First-principles data

Calculations on Ti2TaN2 [Cmc21] with r2SCAN yield a ρ$_{calc}$ of 8.83 g/cc, an energy relative to competing phases of 31 meV atom⁻¹, an atomization energy per atom of 6.92 eV per atom and a N(E$_{F}$) of 0.49 per eV per atom. With r²SCAN+rVV10, we obtain for BiSnF5 [Cc] a ρ$_{calc}$ of 6.64 g/cc, an energy relative to competing phases of 41 meV atom⁻¹ and an atomization energy per atom of 4.03 eV per atom.